Simulation summary

| Compound | Symmetry | Functional | Average DOS within approximately ±0.4 eV of the Fermi level [states/eV per atom] |
|---|---|---|---|
| monoclinic Pd3NiGe4 | Pm | TASK | 0.281 |
| monoclinic TaCrGa | C2/m | PBEsol | 0.752 |